crystal & symmetry & system & method & remark & result \\
\hline
Hf₆Zn₄InPb & I4/mmm, no. 139 & - & vdW-DF2 & - & V/N 21.0 Å^3/atom \\
Sn₂As₂Te₅ & P-3m1, no. 164 & phosphorus substitutional on arsenic, 25% P doping & hybrid DFT (HSE06) & - & computed largest eigenvalue gap in the neighborhood of the Fermi level 0.238 eV; computed ε(lowest unoccupied) − ε(highest occupied) 0.238 eV \\
PrBi₂O₄Br & P4/mmm, no. 123 & - & HSEsol & doubtful: the run may have ended in a false, metastable or unconverged electronic or spin state & largest local spin magnetic moment μ_spin 1.799 μ_B \\
Al₅InP₂As₃Sb & Pmm2, no. 25 & - & DFT (PBEsol) & - & hole effective mass mh* harmonically averaged over directions 0.282 m_0; GH 36.81 GPa; VRH Young's modulus 93.93 GPa; highest zone-center phonon frequency of the computed cell 424.7 cm-1; alloy formation enthalpy from the Pmm2 parent compounds In₆P₂As₃Sb and Al₆P₂As₃Sb 9.661 meV/atom; Poisson's ratio (Voigt–Reuss–Hill average) 0.276 \\
Ru₂Rh₃Pt₄ & C2/m, no. 12 & (100)-oriented surface, 21.8 Å thick film & DFT (PBEsol) & - & workfunction 5.15 eV \\
MgY5Sc4 & P4/mmm & (101) surface, 10.2 Å film & DFT (r2SCAN) & - & workfunction 3.20 eV \\
ordered Zr₀.₅Ti₀.₅Pd₃ & P6₃/mmc, no. 194 & - & v2-sregTM & - & density of states N(E) averaged over approximately EF ± 0.4 eV 0.348 states/eV per atom \\
MgPb₅S₂Se₄ & P-1, no. 2 & neutral lead monovacancy (next to 6 Se), supercell of 36 atoms & DFT (r2SCAN) & - & computed largest eigenvalue gap in the neighborhood of the Fermi level 0.913 eV; computed ε(lowest unoccupied) − ε(highest occupied) 0.000 eV \\